DFT results

Pb4SSe3 (P-6m2); r2SCANh; calculated smallest direct gap 1.919 eV
BiAlO3 (Pmm2); PBE+D3(BJ); formation energy -1.9 eV per atom
Cu3In (P-3m1), at 4 gigapascals; WC (remark: doubtful); density of states within about 0.2 eV of the Fermi level 0.292 states/eV per atom
TiCo4Ni3Si4 (Pm); GGA-PBEsol; volume 11 Å³ per atom
Ag2GaVTe4 (I-4), +3% uniaxial strain along [001]; LDA; lattice constant a 6.072 Å; lattice constant c 12.48 Å; density 6.111 g/cm³; mean distance to the nearest neighbour 2.617 Å; shortest distance from V to its first shell of neighbours 2.578 Å; longest distance from V to its first shell of neighbours 2.578 Å
Co2PdNi2 (R-3m); MACE-MPA-0 (machine-learned potential); volume 12 Å³ per atom
YSc2InN4 (R3m), +0.75% biaxial strain in the (0001) plane; r²SCAN; mean electron effective mass 0.45 electron masses
Al8P7As (Cm); MS2; hole mass (harmonic mean over directions) 0.370 m_e